First-principles data

Crystal & Symmetry & System & Functional & Result \\
\hline
aluminum selenide (Al2Se3) & Cc & Te at the Se position (site 1 of 3), 1 in every 18 substituted & PBEsol & energy of substitution 0.87 eV \\
Zn4Se2TeS & I-42m & - & LDA & effective mass of electrons 0.10 m_0 \\
CoCdAs & P4/nmm & (100) surface, 10.0 Å film & PBE & density of states N(E) averaged over approximately E_F ± 0.2 eV 0.779 states/eV per atom; DOS spin polarization near E_F 3.16 %; largest on-site spin moment 0.293 μB \\
C & - & N substituting for C in a sheet, 1 in 32 & PBEsol & a-axis length 2.455 Å; vertical distance between the top and bottom atoms 0.000 Å; average distance from the dopant site to its 3 nearest neighbors 1.404 Å; per-atom area change ΔA/A_0 -0.398 % \\